First-principles data

formula  symmetry  functional  remark  top zone-centre optical mode [cm-1]
Co2BiO6  P-31m  PBEsol  without LO-TO splitting  632
Rh₆NiAl₅  #65  PBEsol  without LO-TO splitting  394
Sc₄PtNi₂Au  #166  PBEsol  without LO-TO splitting  257
Sc₈C₂O  #12  PBEsol  without LO-TO splitting  518